Computed values

r²SCAN run on Ti3Au4 in I4/mmm, tetragonal, (100) slab, 5.0 Å film (remark: doubtful) finished: work function = 3.9 eV
GGA-PBEsol run on MgY4In3, thin (100)-oriented layer, about 10 Å thick ({110} on the underlying cubic axes) finished: work function = 3.7 eV
vdW-DF2 run on Hf2IrSi2, thin (100)-oriented layer, about 8 Å thick (on the ordered crystal's own axes), with Co for the outermost Ir (remark: doubtful) finished: work function = 4.5 eV
GGA-PBEsol run on Ir3Ni in I4/mmm, tetragonal, (100) slab, 9.4 Å film finished: work function = 5.5 eV
PBEsol+D3 run on Ga-III in I4/mmm, (110) surface, 14.0 Å film finished: work function = 4.3 eV; vs experiment: Ga (Cmce): work function 4.12 eV (photoelectric)
rev-vdW-DF2 run on SrZn2In in R3m, (11-20) surface, 8.8 Å film finished: work function = 3.7 eV
GGA-PBEsol run on TaV2Ru in F-43m, cubic, (110) slab, 4.3 Å film finished: work function = 4.5 eV
GGA-PBEsol run on Ru3Rh3Co in R3m, rhombohedral, (11-20) slab, 6.6 Å film finished: work function = 4.5 eV
LDA run on Mg5AgIn4 in P4/mmm, (110) surface, 6.9 Å film finished: work function = 3.9 eV
LDA run on Nb5Mo4 in P-3m1, (10-10) surface, 7.8 Å film finished: work function = 4.1 eV
rev-vdW-DF2 run on Mg3PdCu in Cmcm, orthorhombic, (100) slab, 6.7 Å film finished: work function = 4.0 eV
HSE run on Ca3Ni2Ga4 in C2/m, (010) surface, 8.6 Å film finished: work function = 3.4 eV
HSE run on Ta2MoN3 in P-62m, hexagonal, (10-10) slab, 13.4 Å film finished: work function = 4.7 eV
r²SCAN run on Ti5Nb in Amm2, orthorhombic, (010) slab, 8.2 Å film finished: work function = 3.4 eV
HSE run on VWAsP in Pmn21, orthorhombic, (010) slab, 11.4 Å film finished: work function = 4.8 eV
r2SCAN+rVV10 run on WMoCrC3 in P3m1, trigonal, (11-20) slab, 8.5 Å film finished: work function = 4.5 eV